First-principles data

| Crystal | Symmetry | Case | Method | Separation of the indium–phosphorus neighbours most extended by the load at 0% applied tensile strain [angstrom] | Separation of the indium–phosphorus neighbours most extended by the load at 1% applied tensile strain [angstrom] | Separation of the indium–phosphorus neighbours most extended by the load at 2.5% applied tensile strain [angstrom] | Separation of the indium–phosphorus neighbours most extended by the load at 5% applied tensile strain [angstrom] | Separation of the indium–phosphorus neighbours most extended by the load at 7.5% applied tensile strain [angstrom] | Separation of the indium–phosphorus neighbours most extended by the load at 10% applied tensile strain [angstrom] |
|---|---|---|---|---|---|---|---|---|---|
| InP | F-43m | ordered alloy with Mg on 1 of 8 In sites, neutral In7MgP8 cell of symmetry F-43m, in tension along [111], other stresses relaxed | r2SCAN | 2.572 | 2.581 | 2.596 | 2.630 | 2.674 | 2.730 |